[LDA] PtNiGeSi(010) surface [No. 26], 18.0 Å thick layer (remark: doubtful: it includes the strain energy of another functional's geometry): surface energy = 2.10 J/m²
[RPBE] La2TiBiO6 [No. 146]: largest spin moment on one atom = 0.514 μB
[SevenNet-0 (machine-learned potential)] SnGeSi4O12 [No. 5]: bulk modulus = 31 GPa
[PBEsol] CoNiB2 [No. 38], point defect C_i^{×}, supercell size: 24 atoms: density of states within about 0.4 eV of the Fermi level = 0.432 states/eV per atom